First-principles data

compound	space group	system	theory	remark	result
Al2Fe6O	Fm-3m	parallel spins	DFT (PBEsol)	-	computed band gap 0.00 eV
B3TaTiV	Imm2	using the VTiTaC3 cell parameters	r2SCAN meta-GGA	-	density of states within about 0.2 eV of the Fermi energy 0.234 states/eV per atom
CuNi2Sn	P4/mmm	-	RPA@r2SCAN	doubtful: it includes the strain energy of another functional's geometry	E_form -0.15 eV/atom
CoFe3NiPd	P3m1	-	MS-PBEl	-	density of states within about 0.2 eV of the Fermi energy 0.663 states/eV per atom; degree of spin polarisation around EF -61.41 %; largest atomic spin magnetic moment 2.790 Bohr magnetons
K4NiPtSe4	Cm	-	evGW0@PBEsol	-	computed minimum direct energy gap 1.922 eV
AlCr8	I4/mmm	-	DFT (PBEsol)	-	density of states within about 0.2 eV of the Fermi energy 0.728 states/eV per atom
HfS6VZr	Cm	treated as non-magnetic	rVV10	-	density of states within about 0.4 eV of the Fermi energy 0.652 states/eV per atom; energy difference E − EFM (reference initialized as FM) 112.0 meV per V atom
Li2MoSe4	Fd-3m	-	vdW-DF-C09	-	bulk modulus B 30 GPa